Crystal; Symmetry; Case; Theory; Remark; γ_surf [J m-2]
Sc3AgGa2 (10-18); P-3m1; -; r2SCAN; -; 1.40
Mn2Ru3Ga4 (10-11); P-3m1; -; r2SCAN; perhaps lowered by a distortion; 1.30
Ni2Ga (11-24); P6_3/mmc; without spin polarization; r2SCAN; -; 1.92
PrFe4B4 (1 2 0); P4_2/n; -; r2SCAN; -; 2.15